Calculated properties

Hg3Te2I2 in R32 by G0W0 with spin-orbit coupling => computed band gap 2.50 eV; vs lab value: Hg3Te2I2 (C2/c): band gap 1.93 eV (direct)
SrCu2SiSe4 in Ama2 by HSE06 => net moment 0.00 μB/atom
CsThTa2N5 in P4/mmm by HSE06 => computed band gap 0.39 eV
Rb2Li3Mn3O8 in F222 by r²SCAN+U (remark: the magnetic order is undecided) => largest atomic moment 3.01 μB, magnetisation 0.08 T, lead of parallel spins over the best other order -145.3 meV per magnetic atom